formula & symmetry & functional & energy of mixing from MoWSe4 and MoWS4 in the P-6m2 structure [meV/atom] \\
\hline
Mo2W2Se3S5 & Cm & vdW-DF2 & -1.620 \\